DFT results

With r2SCAN ΔSCF on r2SCAN+rVV10 geometries, we obtain for a Hf atom (bonded to 4 I, and to 4 Ir of the surface) of intact adsorbed HfI4 on adsorbate-free Ir(111) (surface coverage 0.98 nm⁻²) (remark: its lab check passed, but had no case like this; partly dissociated, with a bond stretched by over 18%; its calibration, in a metal, may not carry over; at best metastable, as a reacted form is lower; less sure for a transition metal in a compound) a BE(Hf 4f7/2) relative to the Fermi edge with single-line experimental calibration of 15.49 eV.